chalcopyrite BeCN₂ / HSE03 / calculated E_g (direct): 4.934 eV
orthorhombic KNbS₃ in Amm2, #38, -3.6% uniaxial strain parallel to [001] / optPBE-vdW (remark: doubtful: it relaxed to a cell whose proportions differ from the given one's by over 8%) / V/N: 25 Å³/atom